First-principles data

Formula & Space group & lab value & Functional & Remark & Enthalpy of formation [eV per atom] \\
\hline
Mo4SnSTe9 & Cm & - & LDA & doubtful: it includes the strain energy of another functional's geometry & -0.19 \\
FeLiSe$_{2}$ & No. 122 & - & r²SCAN & not the ground state; doubtful: it relaxed to a cell whose proportions differ from the given one's by over 8% & -0.69 \\
Cu$_{3}$V & No. 194 & - & PBEsol & - & 0.19 \\
C5H9Cl4Hg2NO2 & P1 & - & LDA & doubtful: it includes the strain energy of another functional's geometry & -0.57 \\
NiPbY & No. 194 & - & PBEsol & - & -0.44 \\
NbPd$_{10}$V & No. 12 & - & r²SCAN & - & -0.30 \\
Nb2Co3Al & P4/mmm & - & r²SCAN & - & -0.17 \\
N$_{8}$SnZr$_{5}$ & No. 216 & - & r²SCAN & - & -1.46 \\
Au$_{2}$CuSn$_{4}$ & No. 166 & - & optB88-vdW & doubtful: it includes the strain energy of another functional's geometry & -0.09 \\
Ga3AlNBi3 & Pmm2 & - & r²SCAN & - & 0.11 \\
Pd2BiSbAs2 & P21 & - & optPBE-vdW & - & -0.23 \\
ScAgSnS4 & Imma & - & r²SCAN & - & -1.07 \\
FeNi$_{4}$Pd$_{2}$Pt & No. 47 & - & HSE06 & - & -0.27 \\
cadmium metasilicate & No. 148 & CdSiO3 (phase not stated): formation enthalpy = -284.5 kcal/mol (298 K) & PBEsol & - & -2.11 \\
CuNiRhRu & No. 35 & - & r²SCAN & - & 0.30 \\
Al$_{3}$GaS$_{4}$Te$_{2}$ & No. 8 & - & rMS-RPBEl & doubtful: it includes the strain energy of another functional's geometry & -0.69 \\
In$_{5}$TiZr$_{4}$ & No. 123 & - & HSE06 & doubtful: it includes the strain energy of another functional's geometry & -0.38 \\
O$_{8}$P$_{2}$Pd$_{3}$ & No. 2 & - & PBEsol & - & -1.33 \\
CdCu$_{2}$Ge$_{3}$Sr$_{2}$ & No. 38 & - & r²SCAN & - & -0.36 \\
In3GaNPAs2 & Cm & - & PBEsol & - & -0.12 \\
B$_{2}$PbTe$_{4}$ & No. 97 & - & AM05 & - & 0.16 \\
Ag$_{2}$Ca$_{3}$Sb$_{4}$Sn$_{2}$ & No. 164 & - & r²SCAN+rVV10 & - & -0.58 \\
AgCu$_{2}$SbTe$_{4}$ & No. 121 & - & HSE06 & - & -0.16 \\
GeSi$_{2}$ & No. 164 & - & PET-OMat-S (machine-learned potential) & - & 0.02 \\
Ag$_{2}$C$_{2}$O$_{6}$Zn & No. 147 & - & r²SCAN+rVV10 & - & -1.13 \\
GaMgZn$_{2}$ & No. 51 & - & LDA & doubtful: it includes the strain energy of another functional's geometry & -0.05 \\
Hg$_{2}$Se$_{4}$TeZn$_{3}$ & No. 160 & - & r²SCAN & - & -0.52 \\
AuAlSe2 & I-42d & - & PET-MAD-S 1.6 (machine-learned potential) & - & -0.56 \\
As$_{2}$FeNiZr$_{4}$ & No. 6 & - & rVV10 & - & -0.70 \\
Cu2Al2SeTe3 & C2 & - & MS2 & doubtful: it includes the strain energy of another functional's geometry & -0.41 \\
Ca2Al3Ga5 & C222 & - & LDA & doubtful: it includes the strain energy of another functional's geometry & -0.39 \\
Ge$_{2}$RuY$_{3}$Zn$_{3}$ & No. 189 & - & HSE06 & - & -0.67 \\